First-principles data

At the rev-vdW-DF2//r2SCAN+rVV10 level, a neutral Bi atom on Si's site in clean Si(001)-2×1, strained by +3.0% in its plane (2.51 nm² cell) (remark: r2SCAN+rVV10 missed its lab check; a bare dimer is flat rather than buckled in some state; a structure isn't fully relaxed; includes a rearrangement of the surface; on this stretched face a flat dimer may be lower; the reference has a trapped carrier, so it depends on that one's depth) shows a ΔE_seg (L9 → L3, sub-dimer-row site), <0 favourable of -0.11 eV.
At the r2SCAN+rVV10 level, a neutral Te atom on Si's site in clean Si(001)-2×1 whose outermost atomic layer is Sb (lateral cell area of 2.36 nm²) (remark: this method missed its lab check; includes a rearrangement of the surface) shows a ΔE_seg (L9 → L3, sub-dimer-row site), <0 favourable of -0.24 eV and a segregation energy from layer 9 to layer 4 (between dimer rows), negative if favorable of -0.12 eV.